## alpha-germanium telluride (No. 160), scandium dopant on a germanium site
DD-RSH-CAM results
remark: further charges may be stable
(+/0) level relative to the valence band maximum: 0.56 eV
(+/0) level's depth below the conduction band minimum: 0.00 eV

## (110)-oriented Heusler Co₂TiGa surface, Co₂TiGa-terminated, with Co₂TiGa beneath
r2SCAN results
sphere-integrated magnetisation of the outermost cobalt atoms: 1.38 μ_B

## Ba(BF₄)(PF₆) (No. 189)
r2SCAN results
ΔE_hull: 0.0 meV per atom
cohesive energy: 4.87 eV/atom
crystal density: 3.18 g/cm³

## (001)-oriented potassium strontium phosphate surface (No. 62), Sr-terminated, with 2 O beneath
r2SCAN results
perpendicular relaxation of the outermost strontium atoms away from the slab's central plane: -0.30 angstrom

## Ca5(BO3)3F (Cm), (11-1) surface, ending in Ca over O, from the bulk band edges
r2SCAN results
E_vac − E_VBM: 4.79 eV

## MgO (Fm-3m), Mg vacancy
HSE06 results
zero-phonon line energy E_ZPL for capture of an electron by the defect with charge -1: 5.45 eV
E_rel (e⁻ capture at q = -1): 1.25 eV
avg. phonon energy (e⁻ capture at q = -1): 65 meV
HR factor S, lower limit (e⁻ capture, charge state -1): 19.3
classical barrier for electron capture by multiphonon emission at a center of charge -1: 3.54 eV
peak emission energy E_em for electron capture at charge -1 (if radiative): 4.20 eV

## (201̄)-oriented silver vanadium phosphorus oxide surface (No. 12), Ag₂O-terminated, with 3 O beneath, from the bulk band edges
HSE06 results
E_vac − E_VBM: 7.55 eV

## kyanite (Al₂SiO₅) (No. 2), missing aluminum atom, on the 2i (0.04, 0.32, 0.3) site
HSE06 results
zero-phonon line energy E_ZPL for capture of an electron by the defect with charge -2: 4.94 eV
E_rel (e⁻ capture at q = -2): 1.53 eV
avg. phonon energy (e⁻ capture at q = -2): 77 meV
HR factor S, lower limit (e⁻ capture, charge state -2): 19.8
classical barrier for electron capture by multiphonon emission at a center of charge -2: 1.90 eV
peak emission energy E_em for electron capture at charge -2 (if radiative): 3.41 eV

## Ag2Al2Se3S (C2), Se vacancy, site 2a at 0 0.71 0
HSE06 results
(2+/0) level relative to the valence band maximum: 0.97 eV
(2+/0) level's depth below the conduction band minimum: 1.53 eV
(0/−) level relative to the valence band maximum: 2.10 eV
(0/−) level's depth below the conduction band minimum: 0.40 eV

## copper beryllium gallium selenide (CuBeGaSe₃) (No. 8), silicon dopant on a gallium site
r2SCAN with HSE06 band edges results
remark: further charges may be stable
(+/−) level relative to the valence band maximum: 1.29 eV
(+/−) level's depth below the conduction band minimum: 0.50 eV

## double perovskite Ba₂ScSbO₆, antisite antimony on the scandium sublattice
r2SCAN with HSE06 band edges results
remark: further charges may be stable
300 K emission peak width (FWHM) for capture of a VBM hole by the 0 charge state: 0.65 eV

## lanthanum gold germanide (LaAu₃Ge) (No. 8), (101̄) face, Ge-terminated, with La beneath
r2SCAN results
work function: 4.20 eV

## (011)-oriented intermetallic NbFe₆Al₅ surface (No. 71), Al-terminated, with Fe, Al and Fe beneath
r2SCAN results
work function: 4.21 eV

## Ag₂CdGeS₄ (No. 31), nitrogen dopant on a sulfur site, 2a site (0, 0.38, 0.87), most favorable growth conditions for the defect
r2SCAN with HSE06 band edges results
formation energy (charge +1, Fermi level at VBM): 3.47 eV
formation energy (charge 0, Fermi level at VBM): 3.07 eV
formation energy (charge -1, Fermi level at VBM): 3.87 eV

## Y₃CuGeS₇ (No. 173), antisite copper on the yttrium sublattice, at the allowed chemical potentials that minimize its formation energy
r2SCAN with HSE06 band edges results
formation energy (charge -2, Fermi level at VBM): 4.19 eV
formation energy (charge -3, Fermi level at VBM): 7.51 eV
formation energy (charge -4, Fermi level at VBM): 9.68 eV

## SrMgB2O5 (P21/c), Sr vacancy
r2SCAN with HSE06 band edges results
remark: further charges may be stable
unpaired-electron count n_unp at a net charge of -1: 1
unpaired-electron count n_unp at a net charge of -2: 0.00

## magnesium tin nitride (No. 33), aluminum dopant on a tin site
r2SCAN with HSE06 band edges results
remark: further charges may be stable
zero-phonon line energy E_ZPL for capture of an electron by the defect with charge 0: 1.60 eV
E_rel (e⁻ capture at q = 0): 0.50 eV
avg. phonon energy (e⁻ capture at q = 0): 56 meV
HR factor S, lower limit (e⁻ capture, charge state 0): 8.9
classical barrier for electron capture by multiphonon emission at a center of charge 0: 0.61 eV
peak emission energy E_em for electron capture at charge 0 (if radiative): 1.11 eV

## rhombohedral lanthanum aluminate, aluminum self-interstitial, at the allowed chemical potentials that minimize its formation energy
r2SCAN with HSE06 band edges results
remark: further charges may be stable
formation energy ΔE_f with the Fermi level at the center of the bandgap: 3.90 eV

## In₂AsP (No. 115), antisite phosphorus on the indium sublattice
r2SCAN+rVV10 with HSE06 band edges results
(2+/+) level relative to the valence band maximum: 0.63 eV
(2+/+) level's depth below the conduction band minimum: 0.25 eV
(+/0) level relative to the valence band maximum: 0.81 eV
(+/0) level's depth below the conduction band minimum: 0.07 eV

## calcium oxide (CaO₃) (No. 41), neutral missing calcium atom, calcium chemical potential at its upper limit
r2SCAN results
formation energy: 8.50 eV

## YCuOSe (No. 129), nitrogen dopant on an oxygen site
HSE06 results
(0/−) level relative to the valence band maximum: 0.04 eV
(0/−) level's depth below the conduction band minimum: 2.39 eV

## YbNi (Pnma), (100) surface, ending in Yb over Ni
r2SCAN results
perpendicular relaxation of the outermost ytterbium atoms away from the slab's central plane: -0.09 angstrom

## yttrium copper oxide (YCuO₃) (No. 62), (010) face, terminated by a half layer of O, with Cu beneath and, on the other side, terminated by a half layer of O, with YO beneath
r2SCAN results
γ_avg: 1.80 J/m^2
mean surface stress (f_xx + f_yy)/2 (tension positive): 2.4 N/m

## gallium aluminum antimonide (GaAl₄Sb₅) (No. 44), (110) face, terminated by a half layer of Ga, with Sb beneath
r2SCAN+rVV10 results
unoccupied surface-state position below the conduction band edge: 0.59 eV
half the trace of the surface stress tensor (tensile positive): 1.5 N/m